r2SCAN+rVV10 predicts that Pa2Th3CdTe4 (P4/mmm) (ISPIN = 1) has a formation energy from the elements of -0.77 eV atom⁻¹.

r2SCAN+U predicts that CoPdZrO6 (P2/c) has a ρ of 5.76 g/cm^3 and a ΔE vs. competing phases of 141 meV atom⁻¹.

DFT (r2SCAN) predicts that Ca2YP (P4mm) has a V/N of 33.3 Å3/atom.

DFT-PBEsol gives Hf3O (R-3c) a V/N of 16.8 Å3/atom.